Simulation summary

Formula & Case & Method & Remark & ¹⁷O C_Q [MHz] \\
\hline
a-InGaZnO4 & O atom (bonded to 1 In, 1 Ga and 2 Zn; 2.49 Å from the defect) at interstitial H (charge +1; as a hydroxyl; nearest metals Ga at 2.4 Å, Zn at 2.5 Å, Zn at 2.7 Å, Zn at 2.8 Å and Ga at 3.0 Å) & LAK on r2SCAN geometries & such values missed their lab check; a learned potential made the glass & -2.95 \\